{"compound": "Si on C's site near the interface of nitrided SiO2 on the polar faces of 4H-SiC", "system": "3.1 Å into the 4H-SiC from interface 2, the C face, (000-1), of 4H-SiC against nitrided SiO2, at a site bonded to 4 Si", "method": "TASK", "remark": "one site in one model; one charge is only metastable; not converged with the cell's size; a broken-symmetry spin state; the same calculation in HSE06 missed its lab check", "E_t − E_v (+2/+1), 4H-SiC [eV]": -0.08}